Formula, Symmetry, Method, Remark, Bulk modulus B [GPa]
Sc₃Au₂Ag, P4/mmm, MACE-MPA-0 (machine-learned potential), -, 79
In5Sn3, P4/mmm, PET-OMAD-S (machine-learned potential), doubtful: it relaxed to a cell whose proportions differ from the given one's by over 8%, 44
Pt7Ni5, Pmm2, PET-OMat-S (machine-learned potential), -, 218
Pb₇SnS₈, Fm-3m, MACE-MPA-0 (machine-learned potential), -, 50